1. tetragonal Hf2WTe2 (I4/mmm): r2SCAN+rVV10 crystal density 11.42 g cm⁻³, E_hull (compound itself excluded from the hull) 145 meV/atom, cohesive energy Ec 5.88 eV per atom, density of states at the Fermi level 0.45 per eV per atom